Within MS1, Sn substituting for V in Ta2VO6 [P42/mnm] (1 in 4) (remark: not the ground state; doubtful: it includes the strain energy of another functional's geometry) is found to have a substitution energy of 4.04 eV.

Within r²SCAN, Pb_Ta (next to 4 Mo and 4 W) in ordered TaW0.75Mo0.25 [Pmmm] (1-in-16 replacement) is found to have a substitution energy of 2.52 eV.